hydroxylated m-ZrO2(001) (7.5 μ-OH per nm²), band of the antisymmetric Zr-O stretch of OH bonded to two Zr (2 modes per cell) at the reacting site after the step O-H* + MoO2Cl2 → O-MoO2Cl* + HCl, simulation cell of 1.1 nm² by PBEsol (remark: such values missed their lab check in r2SCAN+rVV10; the product may have lower forms; less sure, as it couples to atoms that were held) => harmonic freq. (intensity-weighted avg.) 508 cm-1
titanium diboride (#191), Mg in an interstitial position (Mg_i) by PBEsol on r2SCAN geometries (remark: not checked against measurements; may not be converged with the cell's size; it pushes an atom of B off its site) => solution energy of Mg relative to bulk Mg 11.77 eV
(2×2)-O/Ru(0001), 0.25 ML in hcp hollow sites, band of the Ru-O stretch of O bonded to C and three Ru (2 modes per cell) at the reacting site after the step MeOH → OMe* + H* (MeOH dissociates at a bond to H), simulation cell of 1.0 nm² by rev-vdW-DF2 (remark: the product may have lower forms) => bond length averaged over the stretching bonds 2.140 angstrom
pristine Ti(0001) surface, reaction CoCp(CO)2 → Co(C5H5)(CO)* + CO* (dissociative adsorption), surface supercell of 1.19 nm² by r2SCAN+rVV10 (remark: may bind too weakly, as it quenches the slab's magnetism in r2SCAN+rVV10; r2SCAN+rVV10's magnetism here may be an artefact) => zero-point correction to E_a from the adsorbed state -0.05 eV, ZPE correction to the adsorption energy of the unreacted adsorbed state -0.04 eV
Zn2SiO4 in non-crystalline form, reaction Zn-O + HCl → Zn-Cl + H-O of one molecule with one Zn-O bond, attack at the Zn of one ZnO5 unit, on a typical 2 Å bond whose leaving O is shared by 4 Zn at 87°, 119° and 126° to it by r2SCAN+rVV10 (remark: this method missed its lab check on reaction energies; a learned potential made the glass; other bonds change too; the search is unsure in glasses with a metal; the molecule falls apart with no barrier; includes a lasting rearrangement of the glass) => ΔG_rxn (25 °C, each gas at 1 bar) 0.95 eV, ΔG_rxn (400 °C, each gas at 1 bar) 1.57 eV, ΔG_rxn (900 °C, each gas at 1 bar) 2.37 eV
α-Al2O3 (R-3c), S on O's site, charge +4, S relaxed off the site, like an interstitial beside a vacancy, no free-carrier scattering, 1e20 defects/cm³ by r2SCAN + T-matrix and Boltzmann transport (remark: this method missed its lab check on dopants that give free carriers; the defect's scattering is probably a little low) => mean phonon relaxation rate due to defect scattering at 2 THz 4.2 ns⁻¹, mean phonon relaxation rate due to defect scattering at 3 THz 27 ns⁻¹, mean phonon relaxation rate due to defect scattering at 4 THz 180 ns⁻¹, mean phonon relaxation rate due to defect scattering at 6 THz 330 ns⁻¹, mean phonon relaxation rate due to defect scattering at 8 THz 310 ns⁻¹, mean phonon relaxation rate due to defect scattering at 12 THz 290 ns⁻¹
pair of neutral La and Pb atoms in vacuum, vs. E_cm, classical scattering on the repulsive part of V(r), lowest state found by scalar-relativistic Hartree-Fock (remark: not checked against measurements) => MTCS at 100 eV 6.64 Å², MTCS at 300 eV 4.18 Å², MTCS at 1000 eV 2.39 Å², MTCS at 3000 eV 1.33 Å²
RuAl (Pm-3m), B on Al's site near Al on Ru's site by RPBE (remark: not checked against measurements) => formation energy relative to that of off-center B on Ru's site -0.57 eV
perovskite (BaZrO3)_8 containing 1 Zr-site Nb and 1 O-site N, lowest-energy configuration found, zero stress, space group P4 by r2SCAN+rVV10 (remark: not checked against measurements) => maximum displacement d_max of O from its ideal site 0.07 angstrom, maximum displacement d_max of N from its ideal site 0.09 angstrom
shorted capacitor of polar (Pca21) Hf0.5Zr0.5O2 (001) on Ti-ended TiN(111) and under Pd(111), 8 cation planes thick, ordered alloy, rock-salt TiN and fcc Pd strained to fit the film, abrupt single-domain model, polarization counted from cubic fluorite, polarized away from the top interface, at the interface that the polarization points away from by r2SCAN+rVV10 (remark: not checked against measurements; the top electrode is strained by up to 5.4%; the film became distorted at an interface) => O(film)–Pd(electrode) contacts per unit interface area 11.4 per nm², smallest interatomic separation between film-side O and electrode-side Pd 2.06 angstrom, mean contact distance between the film's oxygen and the electrode's palladium atoms 2.14 angstrom, Hf(film)–Pd(electrode) contacts per unit interface area 11.4 per nm², smallest interatomic separation between film-side Hf and electrode-side Pd 2.85 angstrom, mean contact distance between the film's hafnium and the electrode's palladium atoms 3.42 angstrom
MoOCl3* → MoCl3* + O* on Mo(110) precovered with 7.1 CH3/nm², A = 1.12 nm² by harmonic transition-state theory on RPBE//rev-vdW-DF2 (remark: the layer rearranges into a higher form than its reference, and a lower one may exist; the saddle has no imaginary mode on a rigid slab; may be too fast, as any rise to the separated fragments isn't counted; further bonds break past the saddle) => log10 of the forward rate coefficient in s⁻¹ at 200 °C 7.0, log10 of the forward rate coefficient in s⁻¹ at 300 °C 7.9, log10 of the forward rate coefficient in s⁻¹ at 400 °C 8.6
interstitial C near the interface between nitrided SiO2 and the polar faces of 4H-SiC, 0.6 Å into the amorphous SiO2 from interface 2, the C face, (000-1), of 4H-SiC against nitrided SiO2, bonded to 2 C at charge +2, bonded to 1 C + 3 Si at charge -2 by HISS (remark: one site in one model; one charge is only metastable; includes a wider rearrangement of the stack; the defect moves or rebonds away from this site; not converged with the cell's size; its depth differs with its charge; the same calculation in HSE06 missed its lab check) => +2/+1 CTL referenced to the 4H-SiC VBM -1.41 eV
all-amorphous HfO2-on-InGaZnO4 stack, O atom (bonded to 3 Hf at 2.10 to 2.13 Å; 4.4 Å from the defect's centre; 4.4 Å into the amorphous HfO2 from the interface) at interstitial O (charge -2; 5.8 Å into the amorphous HfO2 from the interface) in a stack by HSE06 ΔSCF (remark: atoms' shifts narrowly missed their lab check; one small model of the interface; includes a wider rearrangement of the stack; atoms move off their sites) => O 1s chemical shift from the average binding energy in the bulk-like region of the amorphous HfO2 in the absence of the defect 0.14 eV
RhH(PF3)4* → Rh(PF3)4* + H* on Rh(111) precovered with 5.7 CO/nm², A = 1.57 nm² by r2SCAN+rVV10//rev-vdW-DF2 (remark: the same calculation in rev-vdW-DF2 missed its lab check on clean surfaces' barriers; the slab's lower magnetic state isn't used) => activation energy from the adsorbed reactant 0.19 eV
cubic boron monoarsenide, complex formed by Be replacing B and C replacing As (BeB–CAs), ground-state structure at each charge state q by HSE06 (remark: not checked against measurements) => change in charged-state formation energy at E_F = VBM, q = -1, hydrostatic ΔV/V = -1.5% -148 meV, change in charged-state formation energy at E_F = VBM, q = -1, hydrostatic ΔV/V = +1.5% 138 meV, ΔE_f at -2% biaxial strain in the (001) plane, lowest-energy defect orientation, q = -1, E_F = E_VBM -456 meV, ΔE_f at +2% biaxial strain in the (001) plane, lowest-energy defect orientation, q = -1, E_F = E_VBM 48 meV, change in defect formation energy at -1% strain under uniaxial stress along [110] for charge state -1, most favorable orientation, Fermi level at the VBM -156 meV, change in defect formation energy at +1% strain under uniaxial stress along [110] for charge state -1, most favorable orientation, Fermi level at the VBM 17 meV
product complex (PC) for Ru(OH)2F3 + H2O → Ru(OH)3F2 + HF (protolysis, gas phase), multiplicity: doublet by PBE0-D3(BJ)//ωB97X-D3(BJ) (remark: not checked against measurements) => H − H(separated reactants) at 298 K -79.7 kJ/mol
rhombohedral lanthanum aluminum oxide, C replacing La (CLa), μ_i = μ_i(pure element) for every species by r2SCAN with HSE06 band edges (remark: not checked against measurements) => defect formation energy at mid-gap 10.92 eV, thermodynamically stable charge state at E_F = E_VBM + E_g/2 1 e
reaction Ir(EtCp)(chd)(g) + 1/12 CH3OH(g) → Ir(s) + 13/6 chd(g) + 1/12 CO(g), chd: 1,3-cyclohexadiene by CCSD(T) with measured sublimation enthalpies => ΔH_rxn(298 K) 0.66 eV
a-InGaZnO (In:Ga:Zn = 2:3:1), O atom (bonded to 1 Ga and 2 Zn; 2.67 Å from the defect) at an O vacancy holding two H (charge 0; as two H on metals; the missing O was bonded to 2 In and 1 Ga; nearest metals Ga at 1.8 Å, In at 2.1 Å, In at 2.5 Å, Ga at 3.0 Å and Zn at 3.0 Å) by LAK on r2SCAN geometries (remark: such values missed their lab check; a learned potential made the glass) => ¹⁷O quadrupole coupling C_Q (eQV_zz/h) 5.41 MHz
β-trisilicon tetranitride, complex formed by Hf replacing Si and O replacing N (HfSi–ON), charge 0, spin 1/2, on the N site with 3 Si at a mean 1.73 Å, about Cs symmetry, nucleus: Hf with 4 N at 1.99 to 2.61 Å and 1 O at 2.08 Å, part of the defect and with the most spin by HSE06 (remark: this charge is never the stable one) => N↑ − N↓ in the atom's Voronoi cell 0.466 electrons, site-projected net spin of s character (PAW sphere) 0.003 electrons, PAW-sphere p spin population of the atom 0.005 electrons, d-orbital spin population in the atom's PAW sphere 0.392 electrons
CH3C(CH)O* dissociation to CH3C(C)O* + H* at the (111) surface of platinum by harmonic transition-state theory on r2SCAN+rVV10//rev-vdW-DF2 (remark: the same calculation in rev-vdW-DF2 missed its lab check on barriers) => log10 of the forward rate coefficient in s⁻¹ at 200 °C 7.3, log10 of the forward rate coefficient in s⁻¹ at 300 °C 8.5, log10 of the forward rate coefficient in s⁻¹ at 400 °C 9.3, log10 of the site-normalized backward rate constant in s⁻¹ at unit coverages, 300 °C 4.4
Ta2AlC (#194), Na diffusion by exchange with a vacancy, Al-site substitutional–vacancy pair, vacancy also on the Al site by r2SCAN => transition-state sodium magnetic moment 0 Bohr magnetons, relaxation volume at the saddle point 8.0 Å^3, d_min(Na-Ta) at the TS 2.87 angstrom, d_min(Na-Al) at the TS 2.99 angstrom
α-quartz SiO2 (P3221), Mg on Si's site next to interstitial Li, net spin 2 μB at charge +1 and 1 μB at charge 0 by DD-r2SCAN (remark: the spin is unsure; from an extrapolated curve; such barriers missed their lab check, and real ones can be far lower) => classical hole trapping barrier from configuration-coordinate potential energy curves, defect charge 0 before capture 0.42 eV
hydroxylated m-HfO2(-111) with 2.3 terminal OH, 2.3 bridging OH and 2.3 H2O per nm², C atom (in C12H33HfN4; bonded to 2 H, N and C; one of 4 alike) of reacted Hf(NEtMe)4 (turned into C12H33HfN4 (with H from the slab, on Hf and O)), adsorbate coverage of 0.76 per nm² by r2SCAN ΔSCF on r2SCAN+rVV10 geometries (remark: its lab check passed, but had no case like this; other products may be lower) => binding energy E_b of the carbon 1s level with respect to the vacuum level of the surface without adsorbates (calibrated to one measured line) 290.47 eV
the aqueous cleavage of the Al-P bond of AlCl2(H2O)-PH2 (a cluster model of AlP) by H3PO4, 3 further explicit waters, etchant at 1 mol/L, a path on which the metal first binds the new group by LC-ωPBE-D3(BJ)/SMD//B3LYP-D4 (remark: this method missed its lab check; no saddle was found, so a constrained structure stands in for it; in ωB97M-V/SMD it lies below a neighboring minimum, so is no barrier from that side; includes the metal's uptake of water; the metal may hold too few waters) => ΔG(isolated reactants → Al–P cleavage TS4) at 25 °C -95.3 kJ/mol
Si–H bond cleavage in SiH(SiH3)F-H (Si cluster model) by H2O in aqueous solution, extra explicit H2O: 3, medium: pure water, mechanism: associative by ωB97M-V/SMD//B3LYP-D4 (remark: this method missed its lab check) => ΔE_elec of the reactant complex vs. separated reactants -26.3 kJ/mol, electronic energy change from the isolated reactants to the first TS (silicon–oxygen bond formation and 2 hydrogen transfers) 19.3 kJ/mol, adduct-intermediate electronic energy measured from the reactants at infinite separation 18.9 kJ/mol, electronic energy of TS2 (Si–H bond cleavage and H transfer) relative to separated reactants 40.8 kJ/mol, electronic energy ΔE of the product complex referenced to the free reactants -84.2 kJ/mol
bare β-Mo2N(001), ordered monolayer of the phosphonic acid C6H7O3P (R-PO(OH)2 → RPO3H* + ½ H2, R = phenyl), 3.69 molecules/nm², 2 per cell by rev-vdW-DF2 (remark: this kind of calculation missed its lab check; r2SCAN+rVV10's magnetism here may be an artefact; protons moved, so the layer isn't quite the equation's product) => film thickness from the topmost atom of the uncoated substrate to the topmost atom of the monolayer, ignoring hydrogen 6.8 angstrom
Si2CN4 (Aea2), Pb on C's site by HSE06 => d_NN(Pb–N) at q = +1 2.13 angstrom, displacement of Pb from the lattice site in charge state +1 1.83 angstrom, d_NN(Pb–N) at q = 0 1.92 angstrom, displacement of Pb from the lattice site in charge state 0 0.45 angstrom, d_NN(Pb–N) at q = -1 2.05 angstrom, displacement of Pb from the lattice site in charge state -1 0.86 angstrom
initially bare rutile GeO2(110) surface at HBr coverage of 1.9 nm⁻², reaction HBr(g) → HBr(surface, split or whole), cell area 1.07 nm² by rev-vdW-DF2//r2SCAN+rVV10 (remark: not checked against measurements; sensitive to the slab's thickness) => mean differential reaction energy over the range from zero to this coverage -1.65 eV, mean energy of reaction for raising the coverage from 0.9 per nm² to this value -1.64 eV
the gas-phase ion-pair formation e⁻ + MgCp(tBu) → Mg(tBu)⁺ + Cp⁻ + e⁻ by ωB97M-V//ωB97X-D3(BJ) (remark: not checked against measurements) => 0 K thermochemical limit for the reaction 7.99 eV
dimerized Si(100) (2×1) fully covered by OH/H pairs, one per dimer, with the OH groups in line along one side of the row, surface O atom (bonded to H and Si, and to In of the adsorbate; donating an H bond to O; 0.1 Å below the adsorbate-free surface's top heavy atom) beside intact adsorbed InCl3, adsorbate coverage of 0.85 per nm² by PBEsol ΔSCF on r2SCAN+rVV10 geometries (remark: its lab check passed, but had no case like this; the surface is metastable, as it has a lower form) => binding energy E_b of the oxygen 1s level with respect to the vacuum level of the surface without adsorbates (calibrated to one measured line) 537.22 eV
one H atom filling a single Ti vacancy 5.1 Å beneath the Si/Ti-terminated (210) facet of TiSi, axes b < c < a, H sits at the side of the vacancy, whose formation is included by RPBE on rescaled rev-vdW-DF2 geometries (remark: the same calculation in rev-vdW-DF2 missed its lab check on pure metals) => substitution energy of H for Ti, H from gaseous ½ H2, Ti returned to solid Ti 3.26 eV